formula & system & theory & remark & result \\
\hline
gas-phase electron-impact dissociative ionization e + SO$_{2}$Br → SO$_{2}$⁺ + Br + 2e & - & CCSD(T)//ωB97X-D3(BJ) & not checked against measurements & thermodynamic threshold energy at 0 K 12.20 eV \\
an isolated pair of neutral Al and Rh atoms & lowest electronic state found, spin-unrestricted & scalar-relativistic r²SCAN & - & 2M_S at R = 0.2 Å 2; 2M_S at R = 0.25 Å 2; 2M_S at R = 0.3 Å 2; 2M_S at R = 0.35 Å 2; 2M_S at R = 0.4 Å 2; 2M_S at R = 0.45 Å 2 \\
TiN(111) capped by 1 ML O in the next-layer N positions, with one in three O bearing H & reaction O-H* + AlMe3 → O-AlMe2* + CH4 (AlMe3 = trimethylaluminium), 0.93 nm² of surface per supercell & r²SCAN+rVV10 & - & partial charge of the reacting H atom at the transition state from Bader analysis 0.50 e; partial charge of the reacting Al atom at the transition state from Bader analysis 2.44 e; partial charge of the reacting C atom at the transition state from Bader analysis -0.66 e \\
fragmentation of adsorbed COOH into CO and OH adspecies on Al-terminated Al$_{3}$Ta(110) & - & RPBE//rev-vdW-DF2 & - & intrinsic activation energy of the surface step, from the adsorbed reactant 0.90 eV \\
hydroxylated monoclinic ZrO$_{2}$($\bar{1}$11) with 4.5 bridging OH nm⁻² & reaction O-H* + Hf(NMe2)4 → O-Hf(NMe2)3* + HNMe2 (Hf(NMe2)4 = tetrakis(dimethylamido)hafnium) at a full inhibitor layer of butanal (bound by butanal + H* → C4H9O*; 3.0 per nm²), 1.33 nm² of surface per supercell & HSE06-D3(BJ)//r²SCAN+rVV10 & not checked against measurements; an unconfirmed saddle & apparent barrier (transition state vs. separated reactants) 0.36 eV; E$_{a}$ from the adsorbed state 1.21 eV; TS energy on the inhibited surface relative to that on the uninhibited surface, each at its best site 3.06 eV \\
pair of neutral C and S atoms in vacuum & lowest state found, impact parameter b = 0, vs. E$_{cm}$ & scalar-relativistic PBE0 & not checked against measurements & apsis of the collision at 1 eV 1.155 Å; apsis of the collision at 3 eV 1.125 Å; apsis of the collision at 10 eV 1.049 Å; apsis of the collision at 30 eV 0.922 Å; apsis of the collision at 100 eV 0.711 Å; apsis of the collision at 300 eV 0.4826 Å \\
the reaction SiCl3* → SiCl2* + Cl* on Si-terminated ZrSi2(021) (axes c < a < b) & - & rev-vdW-DF2 & this method missed its lab check; the barrier may be too low, as DFT didn't follow the whole path & intrinsic activation energy of the surface step, from the adsorbed reactant 0.30 eV \\
CHCHCHCHCHCHCHCH adsorbed on Cu(111) & - & rev-vdW-DF2 & - & closest C(ads)–Cu(surf) contact 1.99 Å; longest C-C bond length in the adsorbate 1.45 Å \\
low-density amorphous InGaZnO$_{4}$ (5.53 g/cm³) & In atom (bonded to 5 O; 3.28 Å from the defect) at an O vacancy holding one H (charge -1; as H on metal; the missing O was bonded to 2 In and 1 Zn; nearest metals Zn at 1.7 Å, In at 1.7 Å, In at 2.3 Å, Zn at 3.2 Å and In at 3.3 Å) & DFT-r2SCAN & not checked against measurements; a learned potential made the glass; metals trap two of the electrons, and in HSE06 such forms are almost never as stable as charge +1; without the cell's charged background, about 0.2 eV higher per unit of positive charge; with the core hole its sign may differ & initial-state In 1s core-level shift (CLS) from the mean In binding energy in the defect-free film -0.10 eV; In 1s binding energy shift without final-state effects, relative to the same atom in the absence of the defect -0.01 eV \\
Mo(CO)6 on a (2×1)-O overlayer at threefold hollows on W(110), θ_O = 1/2 ML & coverage 0.88 per nm², intact & vdW-DF2 & at best metastable, as a reacted form is lower in r2SCAN+rVV10; a bond of the surface opens & shortest bond length between an C atom of the adsorbate and an W atom of the surface 2.10 Å \\
Mn-doped polar orthorhombic ZrO$_{2}$ (Pca2₁) with Mn on 3.12% of cation sites and charge-compensating vacancies on 1.56% of O sites & 0 GPa, Zr$_{31}$MnO$_{63}$ quasirandom supercell, single configuration & r²SCAN+rVV10 & - & average Born effective charge of Mn 2.47 e; average Born effective charge of Zr 5.35 e; average Born effective charge of O -2.67 e \\
the gas-phase reaction PH2(NHMe) → PH + MeNH2 & - & ωB97M-V//PBE0-D3(BJ) & not checked against measurements; the products need a change of spin & one-step activation enthalpy at 298 K 231.6 kJ mol⁻¹; single-step Gibbs free energy barrier at 298 K and 1 bar 232 kJ mol⁻¹; single-step Gibbs free energy barrier at 500 K and 1 bar 233 kJ mol⁻¹; single-step Gibbs free energy barrier at 700 K and 1 bar 233 kJ mol⁻¹ \\